Simulation summary

When randomly placed Ga atoms on W sites in W in Im-3m (3.0 per 100 lattice sites) is calculated with GGA-PBEsol, the ρ_calc is 19.3 g/cm³ and the volumetric strain with respect to the ideal crystal with an equal number of sites (error bar of at least 0.5 percentage points) is -0.2 %.
When antipolar orthorhombic (Pbca) ZrO2 doped with 12.5 cat.% Sc, charge-compensated by oxygen vacancies on 3.12% of the O sites (ε_xx = ε_yy = -2% referred to the polar phase's (111) plane, this phase's own lowest-energy orientation, one SQS realization, Zr28Sc4O62) is calculated with LDA (remark: not checked against measurements), the calculated VBM–CBM gap (counting any defect levels) is 3.58 eV.
We ran RPBE//rev-vdW-DF2 on the reaction Si3H8* → SiH3SiH2* + SiH3* on Co/Si-terminated CoSi(100) precovered with 1.9 (Cp) per nm² (1.56 nm² cell) (remark: not checked against measurements; an adsorbate has partly split; an adsorbed state may be short-lived; it may split as it lands) and found that its reaction energy relative to isolated adsorbed species, without coadsorbate interactions is -0.90 eV.
We ran GGA-PBEsol on the polar Pca2₁ phase of Hf0.75Zr0.25O2 with 3.12 cat.% Ti (stress-free, Hf23Zr8TiO64 SQS supercell, one configuration) and found that its average low-frequency dielectric constant at constant strain is 24.5, its static dielectric constant for E ∥ a (long axis), clamped cell is 21.6, its static dielectric constant along b at fixed strain is 27.2 and its static dielectric tensor component ε_33 at fixed strain, with 3 along the polar axis c is 24.6.
We ran DD-r2SCAN + one-dimensional multiphonon theory with HSE06 coupling on a Pb atom occupying a Ga lattice site (PbGa) in beta-Ga2O3 in C2/m (Ga site surrounded by 6 O atoms averaging 2.00 Å away, m_tot(q = 0) = 1 μB, m_tot(q = -1) = 0 μB) (remark: one charge is never the lowest (negative U); such values missed their lab check badly, and real capture can be far faster) and found that its direct multiphonon-emission cross section for conduction-band electron capture at 300 K, q = 0 is 7.7e-14 cm².
When Si in place of one Ni atom 1.4 Å below the Al-terminated NiAl(100) surface is calculated with RPBE on rescaled rev-vdW-DF2 geometries (remark: the same calculation in rev-vdW-DF2 missed its lab check on pure metals; the clean slab may be magnetic; metastable, as the impurity lies over 1 eV lower away from the site), the energy to replace one nickel atom with silicon, using solid silicon and ferromagnetic solid nickel as reservoirs is 1.82 eV.
When the reaction Si2H6(g) → SiH3* + SiH3* (dissociative adsorption; SiH3 goes to the N atom and SiH3 to the Al atom) at two bonded surface atoms (bare Al and bare N) on clean AlN(10-10) (1.23 nm² cell) is calculated with r2SCAN+rVV10 (remark: other bonds change too; charges from the smooth valence density), the Bader atomic charge on the reacting Al centre at the saddle point is 2.37 e and the Bader atomic charge on the reacting N centre at the saddle point is -2.41 e.
We ran r2SCAN+rVV10 on the band of the O-H stretch of OH bonded to Si (the lower in wavenumber of 2 such; one mode per cell) at the reacting site after the step O-SiMe3* + Al2Me6 → O-Al2Me5* + SiMe4 (earlier: SiMe3(NMe2) binds at O-H and loses NMe2 as HNMe2) on SiO2(101) (α-cristobalite, 4.9 single silanols/nm²) (1.6 nm² per periodic cell) (remark: such values missed their lab check in r2SCAN+rVV10; the product may have lower forms) and found that its band position (harmonic approximation) is 3794 1/cm, its 0→1 transition wavenumber (Morse oscillator estimate) is 3605 1/cm and its harmonic freq. (deuterated, H → D) is 2763 1/cm.
When a C atom (in CH3; bonded to 3 H, and to 3 Ru of the surface) of reacted SiMe3(NHSiMe3) (split into C5H16NSi2 (on Ru) and CH3 (on Ru)) on bare Ru(0001) (coverage 0.99 per nm²) is calculated with r2SCAN ΔSCF on r2SCAN+rVV10 geometries (remark: not checked against measurements; other products may be lower), the core-level C 1s binding-energy shift (relative to C bonded to 3 H and Si in gaseous SiMe3(NHSiMe3), after adding the adsorbate-free surface's work function) is 0.00 eV.
When the reaction Si-O + H2 → Si-H + H-O of one molecule with one Si-O bond in glassy SiO_x at x = 1.5 (Si44O66 structural model) (lowest among the bonds of this kind examined) is calculated with PBE0-D3(BJ) on r2SCAN+rVV10 geometries (remark: barely checked against measurements; the glass is a bond-switching model; probably about 0.2 eV too low, to judge by coupled cluster on molecules), the transition-state energy relative to the gas-phase molecule and pristine glass is 1.78 eV.
When interstitial carbon at a coherent (111) twin boundary in Ag in Fm-3m is calculated with r2SCAN (VASP) (remark: not checked against measurements), the E_seg at the most favorable fault site, negative for attraction to the fault is -0.091 eV.
When the removal of one surface atom as Si(g) on S/Si(100), coverage 6.8 S nm⁻², adsorbed on the clean p(2×2) buckled-dimer reconstruction (1.18 nm² slab cell) is calculated with r2SCAN+rVV10 (remark: not checked against measurements; a rebuilt layer, which a real surface needn't reach; an upper bound), the removal energy of the most easily removed site found, with surface species providing any ligands is 6.00 eV.
We ran rev-vdW-DF2 on Sc substituting for one Rh atom in the first layer of the Rh(100) surface (remark: this method missed its lab check on pure metals) and found that its reaction energy ΔE for host + Sc(s) → Sc-substituted host + Rh(s) is -2.77 eV and its energy of segregation from the corresponding site 3.7 Å deep to this site (negative if favorable) is -0.84 eV.
We ran DD-PBE0 on HSE06 geometries on an Al atom occupying a Si lattice site (AlSi) in 4H-CSi (4H polytype, charge 0, spin 1/2, on the hexagonal site of Si, about C1 symmetry, nucleus: C with 4 Si at 1.89 to 1.90 Å, 6.25 Å from the atom with the most spin) (remark: the cell is far too small for this state; sensitive to the k-mesh) and found that its net unpaired spin inside the atomic Voronoi polyhedron is 0.043 electrons.
When gaseous InCl2(SMe) (name: dichloro(methanethiolato)indium) is calculated with binary-encounter-Bethe (BEB) theory on G0W0 levels//ωB97X-D3(BJ) (remark: this method missed its lab check), the maximum total ionisation cross section by electron impact is 17.6 Å².
When a pair made of a Ge atom occupying an Al lattice site and a Mg atom occupying an Al lattice site (GeAl–MgAl) in α-Al2O3 (minimum-energy configuration at every charge state) is calculated with HSEsol (remark: not checked against measurements), the ΔV_rel (q = +1, E_F = E_V) is 6.3 Å3 and the relaxation volume of the defect with charge +1, electron chemical potential at the CBM is 14.3 Å3.
We ran r²SCAN on the polar Pca2₁ phase of ZrO2 with 12.5 cat.% Ce (uniform switching with polar-spacer interchange, (001) film, ε_biax = 0%, one quasirandom Zr28Ce4O64 cell) (remark: not checked against measurements) and found that its ΔE_sw (switching barrier) is 25.5 meV per formula unit, its energy of the switched state relative to the initial state, with the dopant sites unchanged is 5.1 meV per formula unit and its P_sp (half the switching charge along c) is 45.4 μC cm⁻².
We ran optB88-vdW//rev-vdW-DF2 on HCO adsorbed on Mo(110) precovered with 1.1 PhMe per nm² (1.75 nm² cell) (remark: the same calculation in rev-vdW-DF2 missed its lab check on clean surfaces; the clean surface's cell may differ in width) and found that its shift in adsorption energy vs. the clean surface (positive if weaker) is -0.01 eV.
We ran TASK on V_O with added S near the a-SiO2/a-InGaZnO4 interface (model 2) (z = 0.4 Å into amorphous SiO2, with z = 0 at interface 1) (remark: one site in one model; the defect moves or rebonds away from this site; includes a wider rearrangement of the stack; the same calculation in HSE06 missed its lab check) and found that its E_t − E_v (+2/0), a-InGaZnO4 is 0.28 eV.
When a germanium dangling bond with two Si back-bonds and one Ge back-bond near the SiO2/Si0.5Ge0.5(001) interface, Si0.5Ge0.5 relaxed (0.5 Å into the Si0.5Ge0.5 from interface 2, total charge 0, reaction: Ge• + HF → Ge-F + H) is calculated with HSE06 + transition-state theory with a kT/h prefactor (remark: one path at one site in one model; the released atom ends up bonded, not free; not checked against measurements), the log10 of the zero-point-energy-corrected forward reaction frequency in Hz (s⁻¹) at 125 °C is 0.4, the log10 of the zero-point-energy-corrected forward reaction frequency in Hz (s⁻¹) at 400 °C is 5.8, the log10 of the backward rate constant in s⁻¹, including ZPE correction, at 125 °C is -0.4 and the log10 of the backward rate constant in s⁻¹, including ZPE correction, at 400 °C is 5.3.
We ran RPBE//rev-vdW-DF2 on the reaction Ta(CH3)2(NH2)Cl2* → Ta(CH3)2Cl2* + NH2* on N-terminated ε-TaN(10-11) (remark: this method puts whole depositions too far uphill; a bond is so stretched that an adsorbate may be little more than its pieces) and found that its reaction energy relative to isolated adsorbed species, without coadsorbate interactions is -0.83 eV.
We ran r²SCAN on an O atom (bonded to 1 In, 1 Ga and 2 Zn; 3.95 Å from the defect) at interstitial H (charge +1; as a hydroxyl; nearest metals Zn at 2.4 Å, Zn at 2.4 Å, Zn at 2.6 Å, Ga at 2.8 Å and Zn at 2.8 Å) in amorphous indium gallium zinc oxide with an atomic ratio of In:Ga:Zn = 1:3:6 (remark: not checked against measurements; a learned potential made the glass; includes a lasting rearrangement of the glass; without the cell's charged background, about 0.2 eV higher per unit of positive charge; with the core hole its sign may differ) and found that its initial-state O 1s core-level binding energy shift relative to the O average in the defect-free film is 0.39 eV and its O 1s binding energy shift in the initial-state approximation, relative to the same atom without the defect is 0.24 eV.
We ran r2SCAN on r2SCAN+rVV10 geometries on an F atom (in F6W; bonded to W, and to 2 Zn of the surface) of reacted WF6 (split into F5W (on O and Zn) and F (on Zn)) on ZnO(10-10) (wurtzite), fluorinated, 11.9 F per square nanometre (surface concentration Γ = 0.75 nm⁻²) (remark: the surface is metastable, as it has a lower form; other products may be lower) and found that its ground-state q_Bader(F) is -0.76 e, its QTAIM charge of F in the presence of the core hole, including the hole's charge is -0.05 e and its Bader electrons gained by the adsorbate upon core-hole creation (overestimates the charge transfer) is 0.22.
When CH3NC(CH3)NCH2 adsorbed on Al/Cu-terminated η2-CuAl (001) (b < c < a axis convention) is calculated with detailed balance with unit sticking on RPBE//rev-vdW-DF2 (remark: the same calculation in rev-vdW-DF2 missed its lab check on binding energies), the lg(k_des/s⁻¹) at T = 200 °C is -5.5, the lg(k_des/s⁻¹) at T = 300 °C is -1.2 and the lg(k_des/s⁻¹) at T = 400 °C is 1.9.